DFT results

r2SCAN+D3(BJ) predicts that CHN5O3 (Cc) (-1.6% uniaxial strain along [001]) has an energy relative to the unstrained cell of 0.149 meV/atom and a uniaxial stress, positive in tension of -0.274 GPa.
r2SCAN+rVV10 predicts that NiCoTi2Si2 (R3m) (+2% isotropic strain within the (0001) plane) has an energy relative to the unstrained cell of 7.660 meV/atom and a mean in-plane stress, positive in tension of 4.196 GPa.
PET-OMAD-S (machine-learned potential) gives ramsdellite TiO2 (Pnma) (+3% uniaxial strain along [010], other dimensions held) an energy relative to the unstrained cell of 10.34 meV/atom and a uniaxial stress, positive in tension of 9.681 GPa.
EAM (force field) predicts that Al2Co2Ti (R3m) (uniaxial strain ∥ [0001]: -3%) (remark: doubtful: it relaxed to a cell whose proportions differ from the given one's by over 8%) has an energy relative to the unstrained cell of 6.359 meV/atom and a uniaxial stress, positive in tension of -4.639 GPa.
SevenNet-l3i5 (machine-learned potential) gives Sn3Pd2Ni6Sb (Pmm2) (+1% axial strain along [001] at fixed cross-section) an energy relative to the unstrained cell of 0.974 meV/atom and a uniaxial stress, positive in tension of 1.887 GPa.
EAM (force field) gives AgAuPt7Pd2 (Cm) (+0.5% isotropic strain within the (010) plane) an energy relative to the unstrained cell of 0.461 meV/atom and a mean in-plane stress, positive in tension of 0.965 GPa.
DFT-r2SCAN predicts that Lu2C2N4O (C2/c) (-0.5% biaxial strain in the (001) plane) has an energy relative to the unstrained cell of 0.626 meV/atom and a mean in-plane stress, positive in tension of -1.216 GPa.
PET-OMAD-S+D3(BJ) (machine-learned potential) predicts that pyrite-type SiN2 (+2.4% isotropic strain within the (001) plane) has an energy relative to the unstrained cell of 20.21 meV/atom and a mean in-plane stress, positive in tension of 17.49 GPa.
rVV10 gives TiHf4S5Se5 (P3m1) (-1% isotropic strain within the (0001) plane) an energy relative to the unstrained cell of 2.160 meV/atom and a mean in-plane stress, positive in tension of -1.479 GPa.
PET-OMAD-S (machine-learned potential) predicts that Al3B3Sb4As2 (P3m1) (-2.4% biaxial strain in the (0001) plane) has an energy relative to the unstrained cell of 10.22 meV/atom and a mean in-plane stress, positive in tension of -3.245 GPa.
PET-OMat-S (machine-learned potential) gives Al3CuTi2 (P63/mmc) (sheared by +3.6% between the [11-20] and [0001] axes) an energy relative to the unstrained cell of 4.882 meV/atom and a shear stress of 2.827 GPa.
Stillinger-Weber (force field) gives ZnCd7SeTe7 (R3m) (-2% isotropic strain within the (0001) plane) an energy relative to the unstrained cell of 7.330 meV/atom and a mean in-plane stress, positive in tension of -1.844 GPa.